DFT results

Q: What does PBEsol give for Zn3Be3Se5Te (P3m1, trigonal)?
A: The elastic modulus C13 is 37.15 GPa, the elastic modulus C33 is 138.9 GPa, the elastic modulus C44 is 31.74 GPa, the VRH Poisson's ratio is 0.275, the v_L (polycrystal) is 4.791 km s⁻¹ and the aggregate shear-wave velocity V_S is 2.670 km s⁻¹.

Task: estimate the r2SCAN result for ordered Cd0.5Hg0.5S0.75Se0.25 (Pmm2, orthorhombic).
Answer: CBM effective mass 0.06 mₑ